Calculated properties

vdW-DF-cx predicts that rhombohedral HfZrSnSe6 (No. 146) has an average volume per atom of 25.7 Å^3/atom.
LDA predicts that tetragonal FePt2Ni (No. 123) has an average volume per atom of 12.9 Å^3/atom.
r²SCAN-L gives rhombohedral La2Ge2Se (No. 166) an average volume per atom of 26.0 Å^3/atom.
GGA-PBEsol gives tetragonal LuRhAu2 (No. 123) (same cell size and shape as ScRhAu2) an electronic DOS in a window of about ±0.2 eV centered on the Fermi energy of 0.141 states/eV per atom.
r²SCAN+rVV10 predicts that hexagonal Ti4GaB2S (No. 187) has an electronic DOS in a window of about ±0.2 eV centered on the Fermi energy of 0.455 states/eV per atom.
PET-OMat-S (machine-learned potential) gives Ru2Pt3 (R-3m) (+0.8% biaxial strain in the (0001) plane) a frequency of the lowest Γ-point optical mode (negative values denote imaginary frequencies) of 51.72 1/cm.
r²SCAN gives tetragonal LaPdInGa2 (No. 119) an average volume per atom of 21.0 Å^3/atom.
r²SCAN predicts that monoclinic Mg4TaNbN6 (No. 5) has a static dielectric constant ε0 of 26.2.